First-principles data

The reaction Ru(tmm)(CO)3 → Ru(tmm)(CO)2* + CO* (Ru(tmm)(CO)3 = tricarbonyl(trimethylenemethane)ruthenium) at a full inhibitor layer of imidazole (bound by imidazole → C3H3N2* + ½ H2; 3.9 per nm²), less one molecule per cell, on clean TiN(100) (A = 1.78 nm², P = 10 Pa) was studied in transition-state theory on rev-vdW-DF2//r²SCAN+rVV10 (remark: not checked against measurements; from a constrained structure, not a true saddle; the inhibitors move aside, over an unknown barrier; the product can fall back, so it assumes a further step that takes 1 s; the top may be a constrained point on the way into the layer; with estimated vibrations), where its log10 of the net rate per site in s⁻¹, ignoring competing reactions (150 °C) equals -4.4, its log10 of the net rate per site in s⁻¹, ignoring competing reactions (250 °C) equals -6.1 and its log10 of the net rate per site in s⁻¹, ignoring competing reactions (350 °C) equals -7.3.

The reaction Ru(EtCp)2 → C14H17Ru* + H* (by C-H scission; Ru(EtCp)2 = bis(ethylcyclopentadienyl)ruthenium) at a full inhibitor layer of pinacolborane (bound by HBpin → BC6H12O2* + ½ H2; 2.5 per nm²), less one molecule per cell, on Ru (0001), bare (A = 1.57 nm², P = 10 Pa) was studied in transition-state theory on r²SCAN+rVV10 (remark: not checked against measurements; a spectator ligand has slipped on or left its metal; an unconfirmed saddle; assumes that the H is carried off; with estimated vibrations), where its log10 of the net rate per site in s⁻¹, ignoring competing reactions (150 °C) equals 4.2, its log10 of the net rate per site in s⁻¹, ignoring competing reactions (250 °C) equals 4.1 and its log10 of the net rate per site in s⁻¹, ignoring competing reactions (350 °C) equals 4.0.

The reaction [C5H4N]H* + HfCl4 → [C5H4N]HfCl3* + HCl at a full inhibitor layer of pyridine (bound by pyridine → C5H4N* + H*; 2.0 per nm²) on native oxide of molybdenum, modeled as amorphous MoO3 with 4.1 OH per nm² (A = 1.46 nm², P = 10 Pa) was studied in transition-state theory on r²SCAN+rVV10 (remark: not checked against measurements; a structure isn't fully relaxed; from a constrained structure, not a true saddle; its electronic state is in doubt; one patch of a glass that a learned potential made; with estimated vibrations), where its log10 of the net rate per site in s⁻¹, ignoring competing reactions (150 °C) equals -13.9, its log10 of the net rate per site in s⁻¹, ignoring competing reactions (250 °C) equals -8.7 and its log10 of the net rate per site in s⁻¹, ignoring competing reactions (350 °C) equals -5.1.

The reaction Ru(EtCp)2 → Ru(EtCp)* + EtCp* (Ru(EtCp)2 = bis(ethylcyclopentadienyl)ruthenium) at a full inhibitor layer of p-toluidine (bound by toluidine → C7H8N* + ½ H2; 4.0 per nm²) on Cu (111), bare (A = 1.48 nm², P = 10 Pa) was studied in transition-state theory on r²SCAN+rVV10 (remark: not checked against measurements; a surface atom is drawn up, over an unknown barrier; from a constrained structure, not a true saddle; the final products' energy is unknown; the inhibitors move aside, over an unknown barrier; with estimated vibrations), where its log10 of the net rate per site in s⁻¹, ignoring competing reactions (150 °C) equals -44.2, its log10 of the net rate per site in s⁻¹, ignoring competing reactions (250 °C) equals -35.8 and its log10 of the net rate per site in s⁻¹, ignoring competing reactions (350 °C) equals -30.1.

Within transition-state theory on rev-vdW-DF2//r²SCAN+rVV10, the reaction hexyne → C6H10* (in which the surface's O-H bond parts; hexyne = 3-hexyne) on Ru(0001) surface covered by disordered RuO2 with 3.8 OH/nm² (Ru native-oxide model) (A = 1.57 nm², P = 10 Pa) (remark: this method missed its lab check on sticking probabilities; its electronic state is in doubt; one patch of a glass that a learned potential made; the saddle covers only part of the step) is found to have a log10 of the net rate per site in s⁻¹, ignoring competing reactions (150 °C) of 0.9, a log10 of the net rate per site in s⁻¹, ignoring competing reactions (250 °C) of 0.6, a log10 of the net rate per site in s⁻¹, ignoring competing reactions (350 °C) of 0.3 and a log10 of the net rate per site in s⁻¹, ignoring competing reactions (450 °C) of 0.2.

Within transition-state theory on HSE06-D3(BJ)//r²SCAN+rVV10, the reaction HfCl4 → HfCl3* + Cl* at a full inhibitor layer of aniline (bound by aniline → C6H6N* + H*; 2.7 per nm²) on bare a-Al2O3 (A = 1.11 nm², P = 10 Pa) (remark: not checked against measurements; one patch of a glass that a learned potential made; other bonds change too; the product can fall back, so it assumes a further step that takes 1 s; with estimated vibrations) is found to have a log10 of the net rate per site in s⁻¹, ignoring competing reactions (150 °C) of -10.0, a log10 of the net rate per site in s⁻¹, ignoring competing reactions (250 °C) of -8.8 and a log10 of the net rate per site in s⁻¹, ignoring competing reactions (350 °C) of -9.5.

Within transition-state theory on HSE06-D3(BJ)//r²SCAN+rVV10, the reaction MoOCl4 → MoOCl3* + Cl* (with one of the surface's O pulled off it and onto the Mo in the product's settled form) on amorphous HfO2 surface with 6.7 F atoms per nm² (A = 1.19 nm², P = 10 Pa) (remark: r2SCAN+rVV10 missed its lab check on sticking probabilities; a lower path may exist; an unconfirmed saddle; one patch of a glass that a learned potential made; the product can fall back, so it assumes a further step that takes 1 s; the slab has a lower form; with estimated vibrations) is found to have a log10 of the net rate per site in s⁻¹, ignoring competing reactions (150 °C) of 1.0, a log10 of the net rate per site in s⁻¹, ignoring competing reactions (250 °C) of 3.2, a log10 of the net rate per site in s⁻¹, ignoring competing reactions (350 °C) of 3.8 and a log10 of the net rate per site in s⁻¹, ignoring competing reactions (450 °C) of 2.2.

The reaction [C6H5N]H* + Zr(NMe2)4 → [C6H5N]Zr(NMe2)3* + HNMe2 (Zr(NMe2)4 = tetrakis(dimethylamido)zirconium) at a full inhibitor layer of aniline (bound by aniline + OH* → C6H6N* + H2O; 2.3 per nm²), less one molecule per cell, on hydroxylated m-ZrO2(-111) surface (4.5 bridging OH/nm²) (A = 1.33 nm², P = 10 Pa) was studied in transition-state theory on r²SCAN+rVV10 (remark: not checked against measurements; with estimated vibrations), where its log10 of the net rate per site in s⁻¹, ignoring competing reactions (150 °C) equals -1.7, its log10 of the net rate per site in s⁻¹, ignoring competing reactions (250 °C) equals -0.2 and its log10 of the net rate per site in s⁻¹, ignoring competing reactions (350 °C) equals -1.5.

Within transition-state theory on r²SCAN+rVV10, the reaction [C3H2N2]H* + MoCl5 → [C3H2N2]MoCl4* + HCl at a full inhibitor layer of imidazole (bound by imidazole → C3H3N2* + ½ H2; 6.1 per nm²) on W (110), bare (A = 1.48 nm², P = 10 Pa) (remark: not checked against measurements; each molecule is taken to wait as the bound ion; from a constrained structure, not a true saddle; the adsorbed precursor is ionized, so this holds only at about one per cell; with estimated vibrations) is found to have a log10 of the net rate per site in s⁻¹, ignoring competing reactions (250 °C) of -6.8, a log10 of the net rate per site in s⁻¹, ignoring competing reactions (400 °C) of -2.8 and a log10 of the net rate per site in s⁻¹, ignoring competing reactions (550 °C) of -0.2.

The reaction Ru(dmpd)* + H2 → RuH* + Hdmpd on Ru(dmpd)2-dosed a-Ta2O5, 4.7 OH/nm², i.e. O-H* + Ru(dmpd)2 → O-Ru(dmpd)* + Hdmpd (A = 1.27 nm², P = 10 Pa) was studied in transition-state theory on rev-vdW-DF2//r²SCAN+rVV10 (remark: not checked against measurements; one patch of a glass that a learned potential made; the precursor's own reaction is doubtful; the product can fall back, so it assumes a further step that takes 1 s; the reference surface relaxed to a lower form; the saddle covers only part of the step; the slab has a lower form), where its log10 of the net rate per site in s⁻¹, ignoring competing reactions (150 °C) equals -10.4, its log10 of the net rate per site in s⁻¹, ignoring competing reactions (250 °C) equals -10.6, its log10 of the net rate per site in s⁻¹, ignoring competing reactions (350 °C) equals -10.7 and its log10 of the net rate per site in s⁻¹, ignoring competing reactions (450 °C) equals -10.7.

Within transition-state theory on rev-vdW-DF2//r²SCAN+rVV10, the reaction Mo(PhEt)(PhEt·H)* + H2 → MoH(PhEt)(PhEt·H)* + H* (with that H on an atom that held the fragment, and then MoC16H22 leaves to the gas) on amorphous SiO2 with 4.1 OH per nm², carrying the product of O-H* + Mo(PhEt)2 → O-Mo(PhEt)(PhEt·H)* (1.45 nm² cell, gas at 10 Pa) (remark: not checked against measurements; a lower path may exist; an approximate top, which may be no true saddle; an upper limit; one patch of a glass that a learned potential made; the precursor's own reaction is doubtful; the saddle covers only part of the step; the slab has a lower form) is found to have a log10 of the net rate per site in s⁻¹, ignoring competing reactions (150 °C) of -8.1, a log10 of the net rate per site in s⁻¹, ignoring competing reactions (250 °C) of -5.9, a log10 of the net rate per site in s⁻¹, ignoring competing reactions (350 °C) of -4.4 and a log10 of the net rate per site in s⁻¹, ignoring competing reactions (450 °C) of -3.3.

Within transition-state theory on HSE06-D3(BJ)//r²SCAN+rVV10, the reaction O-H* + MoCl5 → O-MoCl4* + HCl at a full inhibitor layer of aniline (bound by aniline + OH* → C6H6N* + H2O; 3.3 per nm²) on hydroxylated hexagonal La2O3(0001), with 10.0 OH per nm² (1.20 nm² cell, gas at 10 Pa) (remark: not checked against measurements; a surface atom is drawn up, over an unknown barrier; from a constrained structure, not a true saddle; other bonds change too; the adsorbed precursor is ionized, so this holds only at about one per cell; the reference layer relaxed to a lower form; the slab has a lower form; the surface has many forms, and lower ones may exist; the true top may be higher; with estimated vibrations) is found to have a log10 of the net rate per site in s⁻¹, ignoring competing reactions (250 °C) of 1.5, a log10 of the net rate per site in s⁻¹, ignoring competing reactions (400 °C) of 0.8 and a log10 of the net rate per site in s⁻¹, ignoring competing reactions (550 °C) of 0.4.

The reaction Hf(NMe2)4 → HfC6H18N3* + C2H6N* (Hf(NMe2)4 = tetrakis(dimethylamido)hafnium) at a full inhibitor layer of aniline (bound by aniline → C6H6N* + ½ H2; 3.9 per nm²) on (2×1) oxygen-covered Mo(110) surface (½ ML in threefold sites) (A = 1.82 nm², P = 10 Pa) was studied in transition-state theory on optB88-vdW//r²SCAN+rVV10 (remark: not checked against measurements; from a constrained structure, not a true saddle; the final products' energy is unknown; the inhibitors move aside, over an unknown barrier; with estimated vibrations), where its log10 of the net rate per site in s⁻¹, ignoring competing reactions (150 °C) equals -52.7, its log10 of the net rate per site in s⁻¹, ignoring competing reactions (250 °C) equals -44.1 and its log10 of the net rate per site in s⁻¹, ignoring competing reactions (350 °C) equals -38.2.

The reaction Mo(CO)6 → Mo(CO)5* + CO on H-passivated Ge(100)-2×1 with each dimer atom bonded to one H (A = 1.28 nm², P = 10 Pa) was studied in transition-state theory on r²SCAN+rVV10 (remark: this method missed its lab check on sticking probabilities), where its log10 of the net rate per site in s⁻¹, ignoring competing reactions (150 °C) equals -10.7, its log10 of the net rate per site in s⁻¹, ignoring competing reactions (250 °C) equals -8.5, its log10 of the net rate per site in s⁻¹, ignoring competing reactions (350 °C) equals -7.0 and its log10 of the net rate per site in s⁻¹, ignoring competing reactions (450 °C) equals -5.8.

Within transition-state theory on optB88-vdW//r²SCAN+rVV10, the reaction HfCl4 → HfCl3* + Cl* at a full inhibitor layer of acetic acid (bound by AcOH → C2H3O2* + ½ H2; 5.2 per nm²) on bare cubic-phase TaN(100) with a distortion (A = 1.54 nm², P = 10 Pa) (remark: not checked against measurements; its electronic state is in doubt; the ideal slab's distortion is peculiar to this cell; the product can fall back, so it assumes a further step that takes 1 s; with estimated vibrations) is found to have a log10 of the net rate per site in s⁻¹, ignoring competing reactions (150 °C) of -29.7, a log10 of the net rate per site in s⁻¹, ignoring competing reactions (250 °C) of -26.8 and a log10 of the net rate per site in s⁻¹, ignoring competing reactions (350 °C) of -24.7.

Within transition-state theory on r²SCAN+rVV10, the reaction O-H* + HfCl4 → O-HfCl3* + HCl at a full inhibitor layer of butylphosphonic acid (bound by BuPO3H2 + OH* → PC4H10O3* + H2O; 1.4 per nm²) on amorphous WO3 with 4.1 OH/nm² (model of the native oxide on W) (A = 1.46 nm², P = 10 Pa) (remark: not checked against measurements; one patch of a glass that a learned potential made; with estimated vibrations) is found to have a log10 of the net rate per site in s⁻¹, ignoring competing reactions (150 °C) of 3.8, a log10 of the net rate per site in s⁻¹, ignoring competing reactions (250 °C) of 3.5 and a log10 of the net rate per site in s⁻¹, ignoring competing reactions (350 °C) of 2.9.